| compound | space group | system | method | cubic anharmonic force as a percentage of the harmonic force at classical thermal displacements | % of heat-carrying phonon scattering from 4ph processes | Wigner coherence term as a percentage of total κL |
|---|---|---|---|---|---|---|
| epsilon-Bi2O3 | - | 300 K | r2SCAN | 15 | 12 | 20 |
| aragonite-type PrBO3 | - | 300 K | r2SCAN | 14 | 6 | 8 |
| CsMnS3 | P-1 | at 300 K | r²SCAN+rVV10 | 23 | 20 | 23 |
| ZnGeF6 | R-3 | 600 K | r2SCAN | 23 | 20 | 17 |
| Sr2Mn2O4Se | Pnma | 300 K | r2SCAN | 17 | 7 | 9 |
| SrCd2Sb2 | P-3m1 | at 300 K | r²SCAN+rVV10 | 24 | 13 | 4 |
| LiAg3O2 | Ibam | 300 K | r2SCAN | 24 | 25 | 13 |
| ordered Mg0.5Zn0.5Te | I-42d | 300 K | r²SCAN+rVV10 | 22 | 20 | 1 |
| Al2O3 | C2/m | 300 K | r2SCAN | 12 | 2 | 3 |
| spinel MnFe2O4 | Fd-3m | 600 K | r²SCAN+U | 24 | 9 | 8 |
| Ta2Co2AlSb | I-42d | at 300 K | r2SCAN | 11 | 2 | 1 |
| Fe3TeO8 | P2 | 600 K | r²SCAN+U | 20 | 5 | 11 |
| pseudowollastonite-type BaGeO3 | C2/c | at 300 K | r2SCAN | 17 | 6 | 11 |
| CaBi2O6 | P42/mnm | 300 K | r2SCAN | 17 | 11 | 3 |
| LaSeF | P63/mmc | at 300 K | r2SCAN | 15 | 14 | 2 |
| Cu2HgSnSeS3 | Cm | 300 K | r2SCAN | 24 | 27 | 5 |